Calculated properties

Crystal & Space group & System & Method & Remark & Result \\
\hline
MgCd3ZnTe5 & R3m & (11-20) surface, 9.0 Å film & r2SCAN & - & VBM depth below vacuum 5.65 eV \\
AlBN2 & Pc & - & HISS & - & calculated direct gap E_g,dir 5.237 eV \\
MgPdAuZn & F-43m & (110) surface, 8.8 Å film & r2SCAN & - & vacuum work function 4.35 eV \\
Al4 Fe3 Mn2 (10-10) & P-3m1, #164 & 7.1 Å slab & r2SCAN & - & vacuum work function 4.06 eV \\
Ag1 Cu4 U1 & F-43m, #216 & point defect Ta(U), on 1 of 4 sublattice sites & PBEsol & not the ground state; doubtful & electronic density of states near the Fermi level (within about 0.4 eV) 1.191 states/eV per atom; total magnetization of the cell 4.852 Bohr magnetons; maximum local spin moment 1.633 Bohr magnetons \\
C8 Si5 Ti3 & P3m1, #156 & - & PBEsol & - & C13 105.9 GPa; C33 366.1 GPa; C44 40.39 GPa; VRH Poisson's ratio 0.317 \\
Pd1 Sr1 & P21/m, #11 & - & PET-MAD-S 1.6 (machine-learned potential) & - & cell volume per atom 27.2 Å3/atom \\
ordered BeSiP1.5As0.5 & C2, #5 & point defect Ge(Si), on 1 of 16 sublattice sites & HSE06 & - & substitution energy 0.39 eV \\
Pb7 S4 Se3 & P1, #1 & point defect As(Se) (site 2 of 3), on 1 of 6 sublattice sites & HSE06 & doubtful: it includes the strain energy of another functional's geometry & substitution energy 1.48 eV \\
B2 N1 P1 & P-4m2, #115 & - & HSE06 & - & calculated direct gap E_g,dir 2.190 eV \\
ScIn & P4/mmm & - & TM & - & electronic density of states near the Fermi level (within about 0.4 eV) 0.865 states/eV per atom \\
Cd1 Hg2 Te3 & Pm, #6 & point defect Bi(Cd) (site 1 of 2), on 1 of 4 sublattice sites & optB88-vdW & - & calculated ε(lowest unoccupied) − ε(highest occupied) 0.000 eV \\
Rb2MgZnF6 & P4/mmm & neutral Rb vacancy, 30-atom cell, from the pure elements & SOGGA & doubtful: it includes the strain energy of another functional's geometry & ΔE_f 6.15 eV \\
Pt4Pd3Al & C2/m & In substituting for Al, 1 in 4 & PBEsol & - & electronic density of states near the Fermi level (within about 0.4 eV) 0.978 states/eV per atom \\
In8P7As & Pmmm & - & r2SCAN & - & electronic density of states near the Fermi level (within about 0.4 eV) 0.425 states/eV per atom \\
La4 Ni3 Sb8 & P-4m2, #115 & point defect Bi(Sb) (site 3 of 4), dopant: Bi, 12.5% & PBEsol+DMFT & - & maximum long-time d-shell magnetic moment in the paramagnetic phase 0.079 Bohr magnetons; largest instantaneous d-shell magnetic moment 0.979 Bohr magnetons \\
Au2 Nb1 & P6/mmm, #191 & point defect Zn(Nb), on 1 of 9 sublattice sites & PBEsol+D3(BJ)+SOC & doubtful & substitution energy 1.36 eV \\
Au2 Cu3 & Immm, #71 & - & MACE-MPA-0 (machine-learned potential) & - & cell volume per atom 14.6 Å3/atom \\
C1 Ge9 & R3m, #160 & point defect Al(Ge) (site 8 of 9), on 1 of 36 sublattice sites & GFN1-xTB (tight binding) & - & electronic density of states near the Fermi level (within about 0.4 eV) 0.135 states/eV per atom \\
Zn3GaAl12 & P4/mmm & neutral Ga-on-Al antisite (site 5 of 5), 32-atom cell, from the pure elements & PBEsol & - & ΔE_f 0.06 eV \\
monoclinic In2Ge2O7 & - & point defect Pb(Ge), on 1 of 6 sublattice sites & HSE06 & - & a 6.672 angstrom; cell parameter along the b axis 8.949 angstrom; unit-cell parameter c 5.041 angstrom; average distance from the dopant site to its 4 nearest neighbors 2.013 angstrom; volumetric strain based on volume per atom 3.022 % \\
Ag3 Au12 Pd1 & P4/mmm, #123 & point defect Ag(Au)[0] (site 4 of 5), 32-site supercell, all Δμ = 0 relative to the elemental phases & HSE06 & doubtful: it includes the strain energy of another functional's geometry & ΔE_f -0.10 eV \\
Si3 Zr5 & Fmmm, #69 & point defect Mo(Zr) (14-fold site), on 1 of 20 sublattice sites & HSE06 & - & electronic density of states near the Fermi level (within about 0.4 eV) 0.698 states/eV per atom \\
Mn2 Sb1 Ti1 & Fm-3m, #225 & point defect v(Sb)[0], 32-atom supercell & r2SCAN & doubtful & average outward breathing displacement of the defect's nearest neighbours -0.284 angstrom; max. displacement of host atoms 0.284 angstrom \\